r²SCAN+rVV10 predicts that Sr on free-standing graphene with an O_4 divacancy (O substituting rim carbons) (remark: not checked against measurements; the highest hop lies on one face, not in the crossing) has an activation energy for penetration of the sheet from the site where it lands of 1.50 eV.
RPBE on r²SCAN+rVV10 geometries predicts that one Ru atom on a substrate-free 1H-WS$_{2}$ single layer with an isolated S vacancy in the upper atomic plane of S (remark: not checked against measurements) has an activation energy for passing through the sheet from above, starting from the landing site of 4.95 eV and a crossing barrier from the lower face to the upper face, with the landed adatom as initial state of 3.02 eV.
RPBE on r²SCAN+rVV10 geometries gives one In atom on free-standing monolayer 1H-MoS2 with three empty S columns about one ring (remark: not checked against measurements) an activation energy for penetration of the sheet from the site where it lands of 2.96 eV and an out-of-plane migration barrier through the layer, starting at the deepest site of 2.96 eV.
RPBE on r²SCAN+rVV10 geometries gives one Zr atom on free-standing monolayer 1H-WS2 with two S vacancies, one in each face and as close as they can be (remark: not checked against measurements) an activation energy for penetration of the sheet from the site where it lands of 5.28 eV.
RPBE on r²SCAN+rVV10 geometries predicts that a single Co atom on unsupported pristine monolayer hexagonal BN at 4% equibiaxial tensile strain (remark: not checked against measurements; assumes that the spin changes freely) has an activation energy for penetration of the sheet from the site where it lands of 3.87 eV.
RPBE on r²SCAN+rVV10 geometries predicts that one Pt atom on free-standing pristine graphene, at 4% biaxial tension (remark: not checked against measurements) has an activation energy for penetration of the sheet from the site where it lands of 7.35 eV.
rev-vdW-DF2 on r²SCAN+rVV10 geometries predicts that Rh on free-standing graphene with an O_4 divacancy (O substituting rim carbons) (remark: not checked against measurements) has an activation energy for penetration of the sheet from the site where it lands of 1.68 eV and an out-of-plane migration barrier through the layer, starting at the deepest site of 1.57 eV.
r²SCAN+rVV10 gives single Sb atom on freestanding monolayer h-BN with a tetravacancy (one B and its three nearest neighbours missing) (remark: not checked against measurements) an activation energy for penetration of the sheet from the site where it lands of 2.52 eV.